Simulation summary

| Crystal | System | Method | Remark | Result |
|---|---|---|---|---|
| Al(N(CH3)2)(iPr-amd) adsorbed on Al/Ni-terminated NiAl(110) | iPr-amd: N,N'-diisopropylacetamidinate | rev-vdW-DF2 | - | minimum bond length from adsorbed-species aluminum to surface nickel 2.37 Å; minimum Al-Al bond length between adsorbate and surface 2.86 Å; minimum bond length from adsorbed-species nitrogen to surface aluminum 2.05 Å; Al-C bond length of the adsorbed species 2.37 Å; longest C-C bond length in the adsorbate 1.53 Å; maximum Al-N bond length within the adsorbate 1.96 Å |
| Al(Me-amd)(CH3) adsorbed on Ni(111) | Me-amd: N,N'-dimethylacetamidinate | rev-vdW-DF2 | - | minimum bond length from adsorbed-species aluminum to surface nickel 2.35 Å; minimum bond length from adsorbed-species nitrogen to surface nickel 1.97 Å; minimum bond length from adsorbed-species carbon to surface nickel 2.03 Å; maximum Al-C bond length within the adsorbate 2.51 Å; Al-N bond length of the adsorbed species 1.97 Å; maximum C-N bond length within the adsorbate 1.46 Å |
| AlMe3 adsorbed on bare NiSi(010), in the setting Pnma, whose b is the shortest axis | undissociated, 0.89 molecules/nm² | r²SCAN+rVV10 | the thin slab distorts; the surface is metastable, as it has a lower form; at best metastable, as a reacted form is lower in r2SCAN+rVV10 | min. d(Al–Ni), adsorbate Al to surface Ni 2.40 Å; min. d(C–Ni), adsorbate C to surface Ni 2.15 Å; largest change in Al-C bond length on adsorption 0.188 Å; largest change in C-H bond length on adsorption 0.013 Å |